Calculated properties

r2SCAN+rVV10 run on a-InGaZnO₄ with 6.9 surface OH sites per nm², band of the torsion of OH bonded to Si (mixed with the bend of OH bonded to two Zn; bend of OH bonded to Ga and In; one mode per cell) at the reacting site after the step O-SiH3* + H2O → O-SiH2(OH)* + H2 (earlier: SiH3(NiPr2) binds at O-H and loses NiPr2 as HNiPr2), 1.2 nm² cell (remark: not checked against measurements; one small patch, and a learned potential made the glass; the product may have lower forms) finished: infrared intensity (per cell, field normal to the surface) = 24 km/mol
r2SCAN+rVV10//rev-vdW-DF2 run on dissociation of adsorbed H₂ into 2 adsorbed H on Si-terminated NiSi₂(111) precovered with Cl at 7.8 atoms/nm², 1.15 nm² cell (remark: the same calculation in rev-vdW-DF2 missed its lab check on clean surfaces' barriers; a stray imaginary mode, so a lower structure may lie near; DFT didn't follow the whole path; it binds differently on the clean surface) finished: energy of the transition state less that on the clean surface, both relative to the gas = 0.31 eV
HSE run on α-Al₂O₃ in R3̄c, rhombohedral, defect pair of a substitutional C impurity at the Al site and a substitutional Mg impurity at the Al site, charge +3, spin 3/2, about C1 symmetry, nucleus: Al with 6 O at 1.83 to 2.02 Å, 2.02 Å from the atom with the most spin (remark: the ground state is unsure; the isotropic part lacks core polarization) finished: principal ²⁷Al hyperfine value (smallest in size) = -11.0 MHz, principal ²⁷Al hyperfine value (middle in size) = -11.0 MHz, principal ²⁷Al hyperfine value (largest in size) = -11.5 MHz
HSE06-D3(BJ)//r2SCAN+rVV10 run on Cl-terminated Si(001)-(2×1), neutral N atom on Si's site, 2.36 nm² cell (remark: r2SCAN+rVV10 missed its lab check; includes a rearrangement of the surface; other bonds change too; the dopant has lost some of that site's bonds) finished: segregation energy from the ninth atomic layer to the top atomic layer (negative if favourable) = -0.70 eV
detailed balance with unit sticking on optB88-vdW//rev-vdW-DF2 run on CH₃C(CH₂)NH₂ on Al-terminated NiAl(100) (remark: the same calculation in rev-vdW-DF2 missed its lab check on binding energies) finished: log10 of the desorption rate constant in s⁻¹ (200 °C) = -8.9, log10 of the desorption rate constant in s⁻¹ (300 °C) = -4.1, log10 of the desorption rate constant in s⁻¹ (400 °C) = -0.7
r2SCAN+rVV10 on rescaled r2SCAN geometries run on IrSi in Pnma, orthorhombic, interstitial Ar diffusion, on the way Ar takes a site of Si and pushes that atom out (remark: not checked against measurements; the small cell strains the interstitial, raising its energy; the small cell strains the saddle, raising its energy; a lower path may have been missed) finished: migration barrier for diffusion within the (001) plane (without zero-point energy) = 3.02 eV, migration barrier for diffusion within the (001) plane (with zero-point energy from r2SCAN) = 3.02 eV
optB88-vdW//rev-vdW-DF2 run on AlH2Cl adsorbed on Al/Ru-terminated RuAl(110) (remark: the same calculation in rev-vdW-DF2 missed its lab check) finished: adsorption energy (negative if bound) = -3.66 eV, formation energy (against Al(s), HCl(g) and H2(g)) = -4.05 eV
HSE06 on r2SCAN geometries run on amorphous indium gallium zinc oxide with an atomic ratio of In:Ga:Zn = 3:2:1, O atom (bonded to 2 In and 2 Ga; 3.49 Å from the defect) at an O vacancy with one H 2.0 Å away (charge -1; as H on metal; the missing O was bonded to 3 In and 1 Ga; the metals nearest to the vacant site are Ga at 1.8 Å, In at 1.8 Å, In at 2.2 Å, In at 2.4 Å and Ga at 3.8 Å) (remark: such values missed their lab check; a learned potential made the glass; it may ionize in a larger cell; metals trap two of the electrons, and in HSE06 such forms are almost never as stable as charge +1) finished: quadrupole coupling C_Q of ¹⁷O = 3.44 MHz